DFT results

Crystal	System	Theory	Remark	Zn 2p core-level binding energy shift relative to the Zn average in the defect-free film [eV]
non-crystalline InGaZnO4	Zn atom (with a share of the trapped electrons; neighbours O at 2.02, 2.05, 2.11 and 2.43 Å; nearest metal In at 2.69 Å; 2.67 Å from the defect) at interstitial H (charge -1; as a hydroxyl; nearest metals Ga at 2.3 Å, Ga at 2.4 Å, Ga at 2.7 Å, Zn at 2.7 Å and Zn at 2.7 Å)	LAK ΔSCF on r2SCAN geometries	not checked against measurements; a learned potential made the glass; the structure isn't a minimum in HSE06; it may ionize in a larger cell; metals trap two of the electrons, and in HSE06 such forms are almost never as stable as charge +1; includes a lasting rearrangement of the glass; without the cell's charged background, about 0.2 eV higher per unit of positive charge	-0.10